A freestanding sheet of CrSeI (space group No. 11) (layer number N = 1) was studied in r²SCAN (remark: doubtful: it includes the strain energy of another functional's geometry), where its enthalpy of formation equals -0.80 eV/atom.
Within r²SCAN, Sn5CdSe6 (space group No. 12) is found to have an enthalpy of formation of -0.44 eV/atom.
A (11-20) slab of Co3RhRu3 (space group No. 160) (3.9 Å thick film) was studied in r²SCAN (remark: doubtful), where its E_vac − EF equals 4.22 eV.
Within HSE06, a Cd atom occupying an In lattice site in In2SSe2 (space group No. 109) (1 out of 12) (remark: doubtful) is found to have a calculated largest energy gap near the Fermi level of 2.046 eV.
A Zn atom occupying a Cd lattice site (site 3 of 5) in Cd5MgS4Te2 (space group No. 8) (1 out of 15) was studied in PBEsol, where its substitution energy E_sub equals -0.23 eV.
A (10-10) slab of AlZn2PdY4 (space group No. 166) (4.3 Å thick film) was studied in LDA, where its N(E) within ~0.2 eV of EF equals 1.273 states/eV per atom.
Within PBEsol, a Co atom occupying a Pt lattice site (site 3 of 5) in Pt12CrMg3 (space group No. 123) (1 out of 24) is found to have an a of 3.889 Å, a lattice parameter c of 15.52 Å, an average bond length at the dopant site (12 nearest neighbors) of 2.730 Å and a relative variation of the volume per atom of -0.715 %.
Within BLYP, a (0001) slab of InCa3N3 (space group No. 176) (12.5 Å thick film) is found to have a valence band maximum below the vacuum level of 3.76 eV.
Within rVV10, a P atom occupying a Te lattice site (site 3 of 4) in VMo2WTe8 (space group No. 25) (1 out of 16) is found to have an a of 3.589 Å, a lattice constant b of 13.98 Å, a lattice parameter c of 6.233 Å, an average bond length at the dopant site (3 nearest neighbors) of 2.389 Å and a relative variation of the volume per atom of -1.755 %.
A neutral N vacancy (next to 1 Nb and 5 Ti) in NbTi4HfN6 (space group No. 6) (24-atom supercell, elemental reference states) was studied in r²SCAN, where its formation energy equals 2.86 eV.
Within r²SCAN, a neutral Se vacancy in In2CuS2Se2 (space group No. 5) (35 atoms/cell) is found to have a mean radial shift ⟨Δr⟩ of the defect's first neighbours (negative if inward) of 0.677 Å and a largest displacement of a host atom of 0.760 Å.
A freestanding sheet of MoSSe (space group No. 59) (layer number N = 1) was studied in rVV10, where its calculated minimum direct band gap equals 1.464 eV.